First-principles data

crystal	system	theory	remark	lattice thermal conductivity (LTC) with 1 × 10^17 defects/cm^3 at room temperature [W/m·K]	phonon thermal conductivity at room temperature and a defect density of 1 × 10¹⁸ cm⁻³ [W/m·K]	κph (T = 300 K, n_def = 1 × 10¹⁹ cm⁻³) [W/m·K]	κph (T = 300 K, N_def = 1 × 10²⁰ cm⁻³) [W/m·K]	300 K lattice thermal conductivity at a defect density of 1E21 cm-3 [W/m·K]
zinc-blende SiC	H interstitial, charge state -1, free-carrier scattering neglected	HSE06 (partly with r2SCAN force constants) + T-matrix and Boltzmann transport	the same calculation in r2SCAN missed its lab check on dopants that give free carriers; the defect's scattering is probably a little low; may not be converged in the phonon mesh	541	534	489	346	183